According to PBEsol, IrTiSi₂ in No. 11 (+1% biaxial strain in the (001) plane) has a density of electronic states g(E) within roughly 0.2 eV on either side of the Fermi level of 0.522 states/eV per atom, an elastic strain energy of 2.090 meV atom⁻¹ and an average in-plane stress (tensile positive) of 2.580 GPa.
According to rev-vdW-DF2, GeReS₂Se₂ in No. 156 (on the lattice of SnReS2Se2) has a density of electronic states g(E) within roughly 0.2 eV on either side of the Fermi level of 0.500 states/eV per atom, a spin polarization P close to the Fermi level of 42.81 % and a largest local spin magnetic moment μ_spin of 0.765 μB.
According to r²SCAN, HfW2Ge3Si3 in I4mm (on the lattice of VW2Ge3Si3) has a density of electronic states g(E) within roughly 0.2 eV on either side of the Fermi level of 0.180 states/eV per atom.
According to PW91, WAl2 in Fm-3m (on the lattice of TaAl2) has a density of electronic states g(E) within roughly 0.2 eV on either side of the Fermi level of 1.223 states/eV per atom and a Fermi velocity averaged over the Fermi surface of 3.376 10⁵ m/s.
According to TPSS, Cr2PAs in Pmn21 (+2% uniaxial strain along [010]) has a density of electronic states g(E) within roughly 0.2 eV on either side of the Fermi level of 0.832 states/eV per atom, a spin polarization P close to the Fermi level of 39.57 % and a largest local spin magnetic moment μ_spin of 1.082 μB.
At the r²SCAN level, B2 ZrRu in Pm-3m shows a density of electronic states g(E) within roughly 0.2 eV on either side of the Fermi level of 0.253 states/eV per atom.
According to PBE, PbIn₂P₂ in No. 63 (+0.8% uniaxial strain along [100]) (remark: doubtful: the k-mesh, or the interpolation on it, may be too coarse) has a density of electronic states g(E) within roughly 0.2 eV on either side of the Fermi level of 0.304 states/eV per atom.
At the r²SCAN level, L11 CuNi (remark: doubtful) shows a density of electronic states g(E) within roughly 0.2 eV on either side of the Fermi level of 0.792 states/eV per atom.